DFT results

1. CuSSeY (P3m1): MS1 volume 21.9 Å^3/atom